Calculated properties

Crystal, Symmetry, Method, Result, observed
PdBr₂ (palladium dibromide), Pnnm, DFT-r2SCAN, ρ 4.97 g/cm3; energy above the lowest-energy combination of other phases 24 meV atom⁻¹; cohesive energy 2.66 eV atom⁻¹, "PdBr2 (P21/c): cohesive energy = 2.47 eV per atom (heats of formation); PdBr2 (monoclinic P2_1/c, P21/c): density = 5.38 g/cm³"
ZrCuSiP, P4/nmm, DFT-r2SCAN, ρ 5.84 g/cm3; energy above the lowest-energy combination of other phases 19 meV atom⁻¹; DOS at E_F 0.15 per eV per atom, -
CaH₂MgN₂, P3m1, DFT-r2SCAN, ρ 2.42 g/cm3; energy above the lowest-energy combination of other phases 156 meV atom⁻¹; cohesive energy 3.68 eV atom⁻¹, -
roquesite (copper indium disulfide), -, DFT-r2SCAN, ρ 4.74 g/cm3; energy above the lowest-energy combination of other phases -49 meV atom⁻¹, density = 4.75 g/cm³ (chalcopyrite)